compound	symmetry	method	enthalpy of formation [eV/atom]	experiment
tetragonal BaSc3InON	P4/nmm	DFT (r2SCAN)	-1.67	-
rhombohedral Ca3Mn2O5	R-3m	hybrid DFT (HSE06)	-2.53	-
Be2GaPN4	I-4	hybrid DFT (HSE06)	-0.94	-
orthorhombic PbTe	Cmcm	HSE06+D3	-0.39	PbTe (Fm-3m): formation enthalpy -69.45 kJ/mol (298 K)
orthorhombic Ni3Ge2	Pnma	DFT (r2SCAN)	-0.27	-
tetragonal Mg3Cu2	P4/mbm	DFT (r2SCAN)	-0.05	-
CaLaTh2N4	P2/m	DFT (r2SCAN)	-1.64	-
tetragonal Ba2PdC4	I4/mmm	DFT (r2SCAN)	-0.18	-
rhombohedral K28H26O	R3m	r2SCAN+rVV10	-0.34	-
trigonal Ti4RuSe8	P-3m1	DFT (r2SCAN)	-1.16	-
BeMoO4	I-4	r2SCANh	-2.34	-
rhombohedral TlYSe2	R-3m	HSE06+D3	-1.59	-